Simulation summary

[harmonic transition-state theory on optB88-vdW//rev-vdW-DF2] the reaction N(CH3)2* + NH3* → HN(CH3)2* + NH2* on Mo(321) (remark: the same calculation in rev-vdW-DF2 missed its lab check on barriers): base-10 logarithm of the per-site forward rate constant in s⁻¹ at 200 °C and unit coverages = 3.2, base-10 logarithm of the per-site forward rate constant in s⁻¹ at 300 °C and unit coverages = 4.7, base-10 logarithm of the per-site forward rate constant in s⁻¹ at 400 °C and unit coverages = 5.8, common logarithm of the rate constant of the back reaction in s⁻¹ per site, at 300 °C and unit coverages = 4.6
[harmonic transition-state theory on r2SCAN+rVV10//rev-vdW-DF2] decomposition of surface-bound HCO to surface-bound CO and hydrogen adatom on Ru(0001) (remark: the same calculation in rev-vdW-DF2 missed its lab check on barriers; no saddle, as the path falls straight to the products): log10 k_fwd (s⁻¹) at 200 °C = 13.0, log10 k_fwd (s⁻¹) at 300 °C = 13.1, log10 k_fwd (s⁻¹) at 400 °C = 13.1, common logarithm of the rate constant of the back reaction in s⁻¹ per site, at 300 °C and unit coverages = 1.7
[harmonic transition-state theory on r2SCAN+rVV10//rev-vdW-DF2] the reaction Al(CH3)2* → Al(CH3)* + CH3* on Al/Ni-terminated NiAl(110) precovered with 6.4 CH per nm², 0.94 nm² cell (remark: the same calculation in rev-vdW-DF2 missed its lab check on clean surfaces' barriers; the layer has a lower arrangement that the search missed): log10 k_fwd (s⁻¹) at 200 °C = 6.3, log10 k_fwd (s⁻¹) at 300 °C = 7.3, log10 k_fwd (s⁻¹) at 400 °C = 8.1
[harmonic transition-state theory on r2SCAN+rVV10//rev-vdW-DF2] decomposition of surface-bound Ir(CH2CHCH2)3 to surface-bound Ir(CH2CHCH2)2(CH2CHCH) and hydrogen adatom on Ir(111) (remark: the same calculation in rev-vdW-DF2 missed its lab check on barriers; the barrier may be too low, as DFT didn't follow the whole path; no saddle, as the path falls straight to the products): log10 k_fwd (s⁻¹) at 200 °C = 10.2, log10 k_fwd (s⁻¹) at 300 °C = 10.5, log10 k_fwd (s⁻¹) at 400 °C = 10.7, common logarithm of the rate constant of the back reaction in s⁻¹ per site, at 300 °C and unit coverages = -15.9, base-10 logarithm of the reactive sticking coefficient at 300 °C = 0.0
[harmonic transition-state theory on optB88-vdW//rev-vdW-DF2] reaction Rh(CH2CHCH2)3* + H* → Rh(CH2CHCH2)2* + CH3CHCH2* on the Rh(211) surface (remark: the same calculation in rev-vdW-DF2 missed its lab check on barriers; the saddle is only one stage's, and another may be higher; DFT didn't follow the whole path): base-10 logarithm of the per-site forward rate constant in s⁻¹ at 200 °C and unit coverages = 0.2, base-10 logarithm of the per-site forward rate constant in s⁻¹ at 300 °C and unit coverages = 2.3, base-10 logarithm of the per-site forward rate constant in s⁻¹ at 400 °C and unit coverages = 3.8, common logarithm of the rate constant of the back reaction in s⁻¹ per site, at 300 °C and unit coverages = -5.0
[harmonic transition-state theory on r2SCAN+rVV10//rev-vdW-DF2] reaction TiF* → Ti* + F* on Si/Ti-terminated C54-TiSi2(131) (axes a < b < c) (remark: the same calculation in rev-vdW-DF2 missed its lab check on barriers): log10 k_fwd (s⁻¹) at 200 °C = -1.5, log10 k_fwd (s⁻¹) at 300 °C = 1.1, log10 k_fwd (s⁻¹) at 400 °C = 2.9, common logarithm of the rate constant of the back reaction in s⁻¹ per site, at 300 °C and unit coverages = 6.5